Calculated properties

Calculations on Nb4AlC3 MAX phase (under 4 GPa) with GGA-PBEsol yield a density of states within about 0.4 eV of the Fermi level of 0.285 states/eV per atom.

With GGA-PBEsol, we obtain for Mg2NiCd2Zn in F222 (+2% uniaxial strain along [100], other dimensions held) a density of states within about 0.4 eV of the Fermi level of 0.310 states/eV per atom, an energy relative to the unstrained cell of 1.573 meV/atom and a uniaxial stress, positive in tension of 1.883 GPa.

Calculations on B2NSb in Amm2 (on the lattice of B2NAs) with rVV10 yield a density of states within about 0.4 eV of the Fermi level of 0.189 states/eV per atom.

Calculations on Ti3CuAl2 in P2/m (+2.25% shear strain between [001] and [010]) with LDA yield a density of states within about 0.4 eV of the Fermi level of 0.925 states/eV per atom, an energy relative to the unstrained cell of 1.547 meV/atom and a shear stress of 1.505 GPa.

With LDA, we obtain for Pt3Pd4NiSi8 in Pm, monoclinic (under 6 GPa) a density of states within about 0.4 eV of the Fermi level of 0.251 states/eV per atom.

Calculations on CoNi3Cu8 in Pm-3m with GGA-PBE yield a density of states within about 0.4 eV of the Fermi level of 0.877 states/eV per atom, a spin polarisation near the Fermi level of -24.76 % and a largest spin moment on one atom of 1.628 μB.

Calculations on ordered Zr0.25Ti1.75N in Amm2, orthorhombic (under uniaxial strain of -2% in the [001] direction) with GGA-PBE yield a density of states within about 0.4 eV of the Fermi level of 0.529 states/eV per atom, an energy relative to the unstrained cell of 5.857 meV/atom and a uniaxial stress, positive in tension of -7.454 GPa.

With GGA-PBEsol, we obtain for Pb3SnRu2O9 in P4/mmm, tetragonal ((100)-plane biaxial strain: +1%) a density of states within about 0.4 eV of the Fermi level of 0.382 states/eV per atom, a spin polarisation near the Fermi level of -16.47 %, a largest spin moment on one atom of 0.961 μB, an energy relative to the unstrained cell of 2.665 meV/atom and a mean in-plane stress, positive in tension of 3.260 GPa.

With r²SCAN+SOC, we obtain for Zr3Mo2AlN6 in P3m1, trigonal a density of states within about 0.4 eV of the Fermi level of 0.341 states/eV per atom.

With GGA-PBE, we obtain for TaMnFe4 in P-6m2, hexagonal a density of states within about 0.4 eV of the Fermi level of 1.079 states/eV per atom, a spin polarisation near the Fermi level of 1.98 % and a largest spin moment on one atom of 3.141 μB.

Calculations on ordered TiGe0.5Si1.5 in P2/c, monoclinic with GGA-PBEsol yield a density of states within about 0.4 eV of the Fermi level of 0.355 states/eV per atom.

With LAK, we obtain for Mg3Si2GeSb6 in P31m, trigonal a density of states within about 0.4 eV of the Fermi level of 0.341 states/eV per atom.

Calculations on NbCo2 in P6_3/mmc, hexagonal with r²SCAN yield a density of states within about 0.4 eV of the Fermi level of 1.268 states/eV per atom, a spin polarisation near the Fermi level of -11.92 % and a largest spin moment on one atom of 1.580 μB.

Calculations on HfZrTi4N6 in C2, monoclinic with rev-vdW-DF2 yield a density of states within about 0.4 eV of the Fermi level of 0.410 states/eV per atom.

With r²SCAN+rVV10, we obtain for Li3Fe3TeO8 in R-3m (+1.6% uniaxial strain along [0001]) (remark: doubtful) a density of states within about 0.4 eV of the Fermi level of 0.235 states/eV per atom and a spin polarisation near the Fermi level of -99.98 %.

With GGA-PBEsol, we obtain for CoFe2O4 in F-43m a density of states within about 0.4 eV of the Fermi level of 0.974 states/eV per atom, a spin polarisation near the Fermi level of -14.96 % and a largest spin moment on one atom of 3.377 μB.

With r²SCAN+rVV10, we obtain for SbB3N4 in C2/m, monoclinic a density of states within about 0.4 eV of the Fermi level of 0.083 states/eV per atom.

With LDA, we obtain for MoTi3Nb2N6 in P4/mmm, tetragonal a density of states within about 0.4 eV of the Fermi level of 0.518 states/eV per atom.

Calculations on Mn2FePd9 in P4/mmm, tetragonal with LDA (remark: doubtful) yield a density of states within about 0.4 eV of the Fermi level of 0.918 states/eV per atom and a spin polarisation near the Fermi level of -4.08 %.

With GGA-PBEsol, we obtain for copper nickel tin sulfide (Cu2NiSnS4) in Fmm2, orthorhombic a density of states within about 0.4 eV of the Fermi level of 0.595 states/eV per atom.

With LDA, we obtain for CoNi4Si10 in R-3m, rhombohedral (under uniaxial strain of +1.5% in the [0001] direction) a density of states within about 0.4 eV of the Fermi level of 0.227 states/eV per atom, an energy relative to the unstrained cell of 2.254 meV/atom and a uniaxial stress, positive in tension of 3.583 GPa.

Calculations on Sn3Si3C4Ge2 in P3m1, trigonal ([1-100] axis strained by +1%, remaining dimensions unchanged) with vdW-DF-cx yield a density of states within about 0.4 eV of the Fermi level of 0.146 states/eV per atom.

With GGA-PBE, we obtain for TiW2NbO8 in Cmm2, orthorhombic a density of states within about 0.4 eV of the Fermi level of 0.379 states/eV per atom.

With r²SCAN, we obtain for V2S5 in Pbam (at 1.5 GPa) a density of states within about 0.4 eV of the Fermi level of 0.524 states/eV per atom.